MACE-MPA-0 (machine-learned potential) predicts that Sn3Ge2Si (space group P3m1) (remark: without LO-TO splitting) has a highest-frequency Γ mode without LO–TO splitting of 303 cm⁻¹.

PBEsol predicts that A15 AsV₃ (space group Pm3̄n, #223) ((110) biaxial strain, ε = +0.5%) (remark: without LO-TO splitting) has a highest-frequency Γ mode without LO–TO splitting of 297 cm⁻¹.